Simulation summary

We ran DFT (PBEsol) on a Mg3Sc4Al(110) slab (space group P4/mmm, tetragonal) (7.4 Å thick film) and found that its surface energy is 1.2 J/m2. We ran r2SCAN+rVV10+SOC on a Ti3Ru2Pt(101) slab (space group P4/mmm, tetragonal) (11.7 Å thick film) and found that its surface energy is 2.8 J/m2.